DFT results

K2BeO2 (P21/c), (101) surface / DFT (r2SCAN) / surface formation energy 0.39 J m-2
BaPdZn (P63/mmc), (0001) surface / DFT (r2SCAN) / surface formation energy 0.75 J m-2
Pt7Au2Cd3 (P2/m), (001) surface / DFT-PBE / surface formation energy 1.02 J m-2
rocksalt lead(II) telluride (Fm-3m), (111) slab / DFT (r2SCAN) / surface formation energy 0.32 J m-2
Ca2Th3 (P-3m1), (0001) slab / r2SCAN+rVV10 / surface formation energy 0.61 J m-2
Pt2AuGa (P4/nmm), (103) surface / DFT (r2SCAN) / surface formation energy 1.20 J m-2
KBi2Te4 (R-3m), (0001) slab / DFT (r2SCAN) / surface formation energy 0.09 J m-2
SrLaPt (Cmcm), (010) slab / DFT-PBE / surface formation energy 0.31 J m-2
LuNiSi3 (Cmmm), (131) surface, no spin / DFT (r2SCAN) / surface formation energy 1.44 J m-2
CaYNi4 (F-43m), (111) surface / DFT (r2SCAN) / surface formation energy 1.39 J m-2
Hf2CoCuGe2 (P3m1), (0001) slab, no spin / DFT (r2SCAN) / surface formation energy 1.95 J m-2
ZnAlF5 (Immm), (010) slab / DFT (r2SCAN) / surface formation energy 1.05 J m-2
CaRhSi (Pnma), (101) surface / DFT (r2SCAN) / surface formation energy 0.79 J m-2
BaIn2As2 (P6_3/mmc), (11-20) slab / r2SCAN+rVV10 / surface formation energy 0.82 J m-2
CsCa(CN)3 (Fm-3m), (110) slab / r2SCAN+rVV10 / surface formation energy 0.38 J m-2
bismuth telluride chloride (P6_3mc), (10-13) slab / r2SCAN+rVV10 (remark: may be polar) / surface formation energy 0.47 J m-2
Ir2Si (Pnma), (010) surface / DFT (r2SCAN) / surface formation energy 2.42 J m-2
Zn2GeS4 (I-4), (110) slab / r2SCAN+rVV10 / surface formation energy 0.81 J m-2
Mg2Ga (I4/mmm), (001) surface / DFT (r2SCAN) / surface formation energy 0.78 J m-2
BaPtGe3 (I4mm), (100) slab / r2SCAN+rVV10 / surface formation energy 0.96 J m-2
BaCu (Pnma), (101) slab / DFT (r2SCAN) / surface formation energy 0.44 J m-2
Sr2Pd2Al (Fdd2), (111) slab / DFT (r2SCAN) / surface formation energy 0.78 J m-2
Sc3InO (Pm-3m), (100) surface / DFT (r2SCAN) / surface formation energy 1.24 J m-2
ScMo3 (Pm-3n), (310) slab / DFT (r2SCAN) / surface formation energy 2.28 J m-2
La2IrSi3 (P6/mmm), (11-21) slab / DFT (r2SCAN) / surface formation energy 1.33 J m-2
CrB-type vanadium monoboride, (010) slab / r2SCAN+rVV10 / surface formation energy 4.39 J m-2
MgPt2Au (P2/m), (001) slab / DFT (r2SCAN) / surface formation energy 0.79 J m-2
L12 TaCo3 (Pm-3m), (110) slab, no spin / DFT-PBE / surface formation energy 3.02 J m-2
Be4P6N12Se (I-43m), (100) surface, another cut / DFT (r2SCAN) (remark: may be polar) / surface formation energy 2.77 J m-2
cubic antiperovskite Ca3SnO, (211) slab / DFT (r2SCAN) / surface formation energy 0.99 J m-2
Rb2Sn2O3 (R-3m), (01-15) surface / vdW-DF-cx / surface formation energy 0.50 J m-2
Pr2FeCoSi6 (P4mm), (111) slab, no spin / DFT (r2SCAN) / surface formation energy 1.46 J m-2